First-principles data

## the Σ5 (210)[001] symmetric tilt grain boundary in L12 Al3Sc, pulled along its normal at 0 K with the lateral lattice held, 56-site bicrystal 4.1 Å across at its narrowest with boundaries 13 Å apart, 450 eV cutoff, strain counted from the clean bicrystal's length
r2SCAN meta-GGA results
length of the most elongated Al–Al bond at the maximum stress: 3.31 Å
maximum cavity radius at peak stress, measured to the closest nucleus: 2.6 Å
maximum interatomic lateral slip at the point of maximum stress: 0.3 Å

## Bi substituting for Al at the Σ9 (221)[11̄0] symmetric tilt grain boundary in fcc Al, GB coverage: 1 Bi/(0.48 nm²), loading: tension along the GB normal, T: 0 K, lateral lattice: fixed, bicrystal: 80 sites, min. width: 5.6 Å, GB spacing: 14 Å, strain reference: clean bicrystal length
r2SCAN meta-GGA results
d(Al–Al) of the most-stretched pair at ε = 0%: 2.82 Å
largest void radius at 0% strain (measured to the nearest nucleus): 2.2 Å